DFT results

Ba2CoCuO6 in P-3m1, no. 164, uniaxial strain ∥ [0001]: -1.5% by PBEsol → lattice parameter a 5.637 Å, lattice parameter c 4.739 Å, D_calc 6.280 g/cc, average distance from each atom to its closest neighbor 2.061 Å, shortest Co–neighbor distance in the first coordination shell 1.864 Å, distance from Co to its farthest first-shell neighbor 1.864 Å
CuLaO4Sr in I4mm, no. 107, -1.5% (001) biaxial strain by r²SCAN → DOS within ~0.2 eV of EF 0.292 states/eV per atom, energy difference ΔE with respect to the unstrained lattice 4.240 meV per atom, average in-plane normal stress (+ tensile, − compressive) -3.009 GPa
O3PdSr2 in Immm, no. 71, uniaxial strain ∥ [001]: +2% by PET-OMat-S+D3(BJ) (machine-learned potential) (remark: without LO-TO splitting) → maximum zone-center phonon frequency (no LO-TO splitting) 637 cm-1
AlInMnNi in P4/mmm, no. 123 by LDA → volume 13.4 A^3/atom
CdP2 (cadmium diphosphide) in I4122, no. 98 by r²SCAN → orientationally averaged effective hole mass (harmonic average) 0.540 m_0
InS (indium monosulfide), atomically thin sheet, uniaxial strain of +1.5% in the sheet plane, transverse to the shortest primitive vector by HSE06@PBE → calculated electronic band gap 2.70 eV
Ge3N8Si3 in R3, no. 146 by PET-OMat-S+D3(BJ) (machine-learned potential) → incompressibility 224 GPa
Sr2TiSnO6 in I4/m by LDA → calculated electronic band gap 2.77 eV
Ce3O8Ti in C2/m, no. 12 by r²SCAN → calculated electronic band gap 2.00 eV
Cd3HgS3Se in Pm, no. 6 by Stillinger-Weber (force field) → incompressibility 60 GPa
La2O6PbTi in R32, no. 155, pressure: 6 GPa by HSE06 → calculated min. direct gap 2.461 eV
BInN2 in R3, no. 146 by LDA → volume 12.0 A^3/atom
rutile HfO2 in P42/mnm by r2SCAN+rVV10 → calculated electronic band gap 4.47 eV; vs measured: HfO2 (amorphous): band gap = 5.7 eV (electron energy loss spectroscopy)
Cd5HgS6 in P3m1, no. 156, +2.25% [0001]/[11-20] shear strain by GLLB-SC → electron effective mass 0.15 m_0
wurtzite BeTe in P63mc by HSE03 → calculated min. direct gap 3.282 eV; vs measured: BeTe (zinc blende, F-43m): smallest direct gap = 4.1 eV (300 K, optical reflection)
CsSrF3 (cesium strontium fluoride) in R-3c, no. 167 by LAK → volume 21.5 A^3/atom